DFT results

| Compound | Space group | System | Functional | Remark | Result |
|---|---|---|---|---|---|
| Mg6ZnAl | #187 | - | r2SCAN+SOC | - | electronic density of states near the Fermi level (within about 0.4 eV) 0.350 states/eV per atom |
| A15 Nb3Sn | - | - | HISS | - | electronic density of states near the Fermi level (within about 0.4 eV) 0.905 states/eV per atom |
| Ba5V5O14 | #164 | Bi dopant on a vanadium site (Bi(V)) (site 2 of 3), 1 in 5 | BEEF-vdW | - | electronic density of states near the Fermi level (within about 0.4 eV) 0.280 states/eV per atom; near-EF spin polarization 61.37 %; total spin moment ms of the cell 1.002 μB; highest spin magnetic moment among all atomic sites 1.114 μB |
| Sr2Mg5Si3 | Cmm2 | K substituting for Sr (12-fold site), 1 in 6 | HSE06 | - | electronic density of states near the Fermi level (within about 0.4 eV) 0.228 states/eV per atom |
| IrAgCu6 | #123 | Mg dopant on an Ag site (MgAg), 1 in 4 | PBEsol | - | electronic density of states near the Fermi level (within about 0.4 eV) 0.579 states/eV per atom |
| RuNi6Zn | P4/mmm | neutral Zn vacancy, 32-atom cell | MS-B86bl | - | electronic density of states near the Fermi level (within about 0.4 eV) 0.924 states/eV per atom; near-EF spin polarization -16.46 %; total spin moment ms of the cell 20.01 μB; highest spin magnetic moment among all atomic sites 1.430 μB |
| Y7Co2Te2 | #44 | - | PBEsol | - | electronic density of states near the Fermi level (within about 0.4 eV) 0.910 states/eV per atom |
| CaAu7 | #225 | neutral vacant Au site (VAu) (next to 10 Au and 2 Ca), 32-atom cell | HISS | - | electronic density of states near the Fermi level (within about 0.4 eV) 0.273 states/eV per atom |
| FeGe2 | #140 | As dopant on a Ge site (AsGe), 1 in 16 | r2SCAN+rVV10 | - | electronic density of states near the Fermi level (within about 0.4 eV) 0.412 states/eV per atom; near-EF spin polarization -6.28 %; total spin moment ms of the cell 13.35 μB; highest spin magnetic moment among all atomic sites 2.010 μB |
| Ag2SnGeSi2P6 | #1 | - | r2SCAN | - | electronic density of states near the Fermi level (within about 0.4 eV) 0.091 states/eV per atom; GH 37.26 GPa; Young's modulus (Voigt–Reuss–Hill average) 96.97 GPa; mixing enthalpy with respect to Cm AgGeSiP3 and Cm AgSnSiP3 3.668 meV per atom; ν_VRH 0.301; polycrystalline longitudinal sound velocity 5.534 km/s |
| fluorite-type PtAl2 | Fm-3m | - | rev-vdW-DF2 | - | electronic density of states near the Fermi level (within about 0.4 eV) 0.390 states/eV per atom |
| half-Heusler CaAuBi | - | Ag dopant on a Ca site (AgCa), 1 in 8 | optB88-vdW | - | electronic density of states near the Fermi level (within about 0.4 eV) 0.178 states/eV per atom |
| Ti5NbAl2C4 | #156 | neutral vacant Nb site (VNb), 48-atom cell | HSE06 | - | electronic density of states near the Fermi level (within about 0.4 eV) 0.253 states/eV per atom |
| NbW3S2Se6 | #44 | - | HSE06 | - | electronic density of states near the Fermi level (within about 0.4 eV) 0.273 states/eV per atom |
| AuCu | #51 | - | BEEF-vdW | - | electronic density of states near the Fermi level (within about 0.4 eV) 0.278 states/eV per atom |
| Ta2Ru | P-3m1 | Hf substituting for Ta (next to 5 Ru and 3 Ta), 1 in 24 | HSE06 | - | electronic density of states near the Fermi level (within about 0.4 eV) 0.299 states/eV per atom |
| CaLaFe2O6 | #155 | neutral La-on-Ca antisite (LaCa), 40-atom cell | r2SCAN | - | electronic density of states near the Fermi level (within about 0.4 eV) 0.247 states/eV per atom; near-EF spin polarization -13.55 %; total spin moment ms of the cell 35.06 μB; highest spin magnetic moment among all atomic sites 3.651 μB |
| SrNi4In2 | #140 | - | HSE06 | - | electronic density of states near the Fermi level (within about 0.4 eV) 0.537 states/eV per atom |
| PuAl3 | R-3m | - | HSEsol | not the ground state | electronic density of states near the Fermi level (within about 0.4 eV) 0.315 states/eV per atom; near-EF spin polarization -2.75 %; highest spin magnetic moment among all atomic sites 4.754 μB |
| Ca2IrAgC | #123 | - | PBEsol | - | electronic density of states near the Fermi level (within about 0.4 eV) 0.370 states/eV per atom |
| L12 YPd3 | Pm-3m | - | PBEsol | - | electronic density of states near the Fermi level (within about 0.4 eV) 0.626 states/eV per atom |
| YAg4Al8 | #12 | neutral Ag-on-Al antisite (AgAl) (12-fold site), 26-atom cell | MS2 | - | electronic density of states near the Fermi level (within about 0.4 eV) 0.268 states/eV per atom |
| YPd3AuB | P-31m | - | HSE06 | - | electronic density of states near the Fermi level (within about 0.4 eV) 0.307 states/eV per atom |
| Zr4SnSe5Te5 | P3m1 | P substituting for Se (site 5 of 5), 1 in 20 | rVV10 | - | electronic density of states near the Fermi level (within about 0.4 eV) 0.327 states/eV per atom |
| AlB2-type HfB2 | #191 | Al dopant on a Hf site (AlHf), 25% Al | HSE06 | - | electronic density of states near the Fermi level (within about 0.4 eV) 0.097 states/eV per atom |
| Zr3O | #182 | Cr dopant on a Zr site (CrZr), 1 in 18 | r2SCAN | - | electronic density of states near the Fermi level (within about 0.4 eV) 0.633 states/eV per atom; near-EF spin polarization 5.05 %; total spin moment ms of the cell 2.793 μB; highest spin magnetic moment among all atomic sites 3.432 μB |
| La2AgCu3Al4 | P-4m2 | - | OFR2 | - | electronic density of states near the Fermi level (within about 0.4 eV) 0.633 states/eV per atom |
| SnSi3 | #156 | As dopant on a Si site (AsSi) (site 3 of 9), 1 in 27 | HSE06 | - | electronic density of states near the Fermi level (within about 0.4 eV) 0.153 states/eV per atom |
| Zr2PdZn2 | #127 | neutral H at an interstitial site (H(i)), 30-atom cell | HSE06 | - | electronic density of states near the Fermi level (within about 0.4 eV) 0.518 states/eV per atom |
| MgVRuCo | #216 | - | r2SCAN | - | electronic density of states near the Fermi level (within about 0.4 eV) 0.445 states/eV per atom |
| Ag3BiSe4 | C2/m | S substituting for Se (next to 4 Ag and 2 Bi), 1 in 16 | PBEsol | - | electronic density of states near the Fermi level (within about 0.4 eV) 0.403 states/eV per atom |
| Rh2Ni2AsP | P4mm | - | MS1 | - | electronic density of states near the Fermi level (within about 0.4 eV) 0.199 states/eV per atom |